crystal  system  functional  remark  activation energy for permeation, from the gas phase to the top of the easiest path through the glass [eV]  migration energy E_m (deepest site to the peak of the lowest-barrier path across the glass) [eV]
amorphous-phase SiO2  one CO2 molecule, at one supercell's bottleneck, ringed by 7 Si and 7 O atoms and centred 2.06 Å from the nearest atom of the empty host, with a closest C–O contact of 2.55 Å  PBE0-D3(BJ) on r2SCAN+rVV10 geometries  not checked against measurements; a learned potential made the glass  0.74  1.13
porous OSG (SiCOH) with CH3/Si = 2/3 (Si27C18O45H54 cell)  one HF molecule, single-cell bottleneck, center-to-nearest-atom distance 2.26 Å in the pristine glass, closest gas–glass approach 2.10 Å between H and H  PBE0-D3(BJ) on r2SCAN+rVV10 geometries  not checked against measurements; the glass is a bond-switching model; one of the path's saddles is unconfirmed, so the barrier may be too low; a lower path may be missing  -0.22  0.25